{"compound": "C4H10NO5Re", "space_group": "Pca21", "system": "pressurized to 2 GPa", "method": "vdW-DF-cx", "effective mass of electrons [m_0]": 6.83}
{"compound": "CdZrSi2O7", "space_group": "C2", "method": "vdW-DF", "effective mass of electrons [m_0]": 0.61}
{"compound": "Pb3Cd3SSe5", "space_group": "P3m1", "method": "HSE06 hybrid DFT", "effective mass of electrons [m_0]": 0.20}
{"compound": "ordered Ge1.5Si1.5N4", "space_group": "R3", "system": "-3% axial strain in the [0001] direction", "method": "DFT (PBEsol)", "effective mass of electrons [m_0]": 0.38}
{"compound": "GeF4", "space_group": "C2/c", "system": "under biaxial strain of +2% in the (010) plane", "method": "GAM", "effective mass of electrons [m_0]": 0.76}
{"compound": "potassium rubidium mercury phosphide (K3RbHgP2)", "space_group": "R3m", "method": "r2SCAN meta-GGA", "effective mass of electrons [m_0]": 0.31}
{"compound": "Ag2CdGeS2Se2", "space_group": "Fmm2", "method": "r2SCAN meta-GGA", "effective mass of electrons [m_0]": 0.10}
{"compound": "Mg2Zn5Se2Te5", "space_group": "R3m", "system": "fixed Mg2Cd5Se2Te5 cell", "method": "r2SCAN meta-GGA", "effective mass of electrons [m_0]": 0.12}
{"compound": "Ba2SnI6", "space_group": "R-3m", "system": "on the lattice of Sr2SnI6", "method": "rev-vdW-DF2", "effective mass of electrons [m_0]": 0.40}
{"compound": "magnesium carbide (MgC2)", "space_group": "P42/mnm", "method": "DFT (PBEsol)", "effective mass of electrons [m_0]": 0.43}
{"compound": "calcite-type MnCO3", "system": "+2% axial strain in the [0001] direction", "method": "DFT (PBEsol)", "effective mass of electrons [m_0]": 1.49}
{"compound": "C2H6N10O2", "space_group": "P-1", "method": "rVV10", "remark": "doubtful: two programs disagree under rVV10", "effective mass of electrons [m_0]": 4.29}
{"compound": "Al2Se3S2", "space_group": "Cm", "system": "fixed Ga2Se3S2 cell", "method": "DFT (PBEsol)", "effective mass of electrons [m_0]": 0.61}
{"compound": "ordered Ga0.25Sc0.25Al0.5N", "space_group": "I-4m2", "method": "optB86b-vdW", "effective mass of electrons [m_0]": 0.32}
{"compound": "ordered Sr0.5Ca0.5MoO4", "space_group": "I-4", "method": "vdW-DF-C09", "effective mass of electrons [m_0]": 2.46}
{"compound": "LiH3NCl", "space_group": "P21", "method": "rev-vdW-DF2", "effective mass of electrons [m_0]": 0.52}
{"compound": "C28H32CdO9", "space_group": "C2", "system": "at 1.5 GPa", "method": "rVV10", "remark": "doubtful", "effective mass of electrons [m_0]": 3.02}
{"compound": "rhombohedral LaGaO3", "system": "under +3.6% shear between [0001] and [1-100]", "method": "DFT (PBEsol)", "effective mass of electrons [m_0]": 0.47}
{"compound": "Cs2H2Te", "space_group": "C2/c", "system": "+2% biaxial strain parallel to (010), zero out-of-plane strain", "method": "MS-PBEl", "effective mass of electrons [m_0]": 0.70}
{"compound": "MgCdS2", "space_group": "P3m1", "method": "MS1", "effective mass of electrons [m_0]": 0.23}
{"compound": "Sr2Nb2O7", "space_group": "Cmc21", "system": "-1.5% biaxial strain in the (001) plane", "method": "r2SCAN meta-GGA", "effective mass of electrons [m_0]": 1.24}
{"compound": "RbBrCl2", "space_group": "R-3m", "system": "under biaxial strain of +2% in the (0001) plane", "method": "HSE06 hybrid DFT", "effective mass of electrons [m_0]": 0.94}
{"compound": "C2H6N4Se2", "space_group": "P21/c", "system": "under biaxial strain of +1.5% in the (001) plane", "method": "PBEsol+D3(BJ)", "effective mass of electrons [m_0]": 3.16}
{"compound": "Ca2BiPO6", "space_group": "Cmc21", "method": "HSE06 hybrid DFT", "effective mass of electrons [m_0]": 0.92}